Simulation summary

Ti substituting for Bi (next to 3 Bi) in Bi3Te2S [P-3m1] (1 in 18) was studied in HSE06+D3(BJ) (remark: doubtful), where its total spin magnetic moment of the cell equals 1 μ_B.
Within PBEsol, a neutral In-site vacancy (V(In)) (site 3 of 3) in indium gallium aluminum nitride (In3Ga4AlN8) [No. 160] (simulation box of 48 atoms) is found to have a total spin magnetic moment of the cell of 2.927 μ_B and a largest on-site spin moment of 0.538 μ_B.
Within HSE06, Si substituting for As in Ga4NP2As [Pmm2] (1 in 4) (remark: doubtful) is found to have a total spin magnetic moment of the cell of 0.000 μ_B and a largest on-site spin moment of 0.000 μ_B.
Within WC, a neutral Rb-site vacancy (V(Rb)) (10-fold site) in rubidium arsenide (Rb2As3) [No. 69] (simulation box of 30 atoms) (remark: doubtful) is found to have a total spin magnetic moment of the cell of 0.231 μ_B and a largest on-site spin moment of 0.039 μ_B.
Within rVV10, a Br-on-I substitution (Br(I)) in Cr2Se2ClI [No. 25] (1/4 substitution) is found to have a total spin magnetic moment of the cell of 24 μ_B and a largest on-site spin moment of 2.915 μ_B.
Within SOGGA, a neutral Se vacancy (next to 1 Al, 2 Cr and 1 Zn) in Zn2Cr3AlSe8 [R-3m] (28-atom cell) (remark: doubtful: the moment doesn't fit the electron count, so bands are partly filled on this k-mesh) is found to have a total spin magnetic moment of the cell of 19.78 μ_B and a largest on-site spin moment of 3.321 μ_B.
A vanadium-on-U substitution in cesium uranium sulfide (Cs2US4) [No. 139] (1/5 substitution) was studied in HSE06, where its total spin magnetic moment of the cell equals 1 μ_B and its largest on-site spin moment equals 0.312 μ_B.
Within r2SCAN, Nb substituting for Si (6-fold site) in BaSi4O9 [P-6c2] (1 in 8) is found to have a total spin magnetic moment of the cell of 1 μ_B and a largest on-site spin moment of 0.590 μ_B.
Within PBEsol, a P-on-O substitution (P(O)) in AgBO2 [No. 122] (1/16 substitution) (remark: doubtful: the moment doesn't fit the electron count, so bands are partly filled on this k-mesh) is found to have a total spin magnetic moment of the cell of 0.533 μ_B and a largest on-site spin moment of 0.066 μ_B.
A neutral K-site vacancy (V(K)) in potassium copper phosphide (K2CuP) [No. 63] (simulation box of 32 atoms) was studied in PBEsol (remark: doubtful: the moment doesn't fit the electron count, so bands are partly filled on this k-mesh), where its total spin magnetic moment of the cell equals 0.897 μ_B and its largest on-site spin moment equals 0.046 μ_B.
In substituting for Co in Cu2CoSiO5 [C2/m] (1 in 4) was studied in LDA+U, where its total spin magnetic moment of the cell equals 16 μ_B and its largest on-site spin moment equals 2.715 μ_B.
A neutral Se-on-Mo antisite (Se(Mo)) in W3MoSe4Te4 [No. 187] (simulation box of 48 atoms) was studied in r²SCAN+rVV10 (remark: doubtful), where its total spin magnetic moment of the cell equals 0.125 μ_B and its largest on-site spin moment equals 0.089 μ_B.
Within HSE06, a Ga-on-Zn substitution (Ga(Zn)) (site 2 of 4) in Zn4S3Se [No. 26] (1/16 substitution) (remark: doubtful) is found to have a total spin magnetic moment of the cell of 0.500 μ_B and a largest on-site spin moment of 0.146 μ_B.
Within mBEEF, a Pb-on-Y substitution (Pb(Y)) (site 2 of 3) in B-type Y2O3 (1/12 substitution) is found to have a total spin magnetic moment of the cell of 1 μ_B and a largest on-site spin moment of 0.280 μ_B.
Within LAK, a Bi-on-Pb substitution (Bi(Pb)) in AgPb2ClBr4 [No. 12] (1/6 substitution) is found to have a total spin magnetic moment of the cell of 1 μ_B and a largest on-site spin moment of 0.617 μ_B.
A Ge-on-vanadium substitution (Ge(V)) in cesium vanadium chloride (CsVCl6) [No. 216] (1/4 substitution) was studied in optPBE-vdW (remark: doubtful), where its total spin magnetic moment of the cell equals 0.499 μ_B and its largest on-site spin moment equals 0.049 μ_B.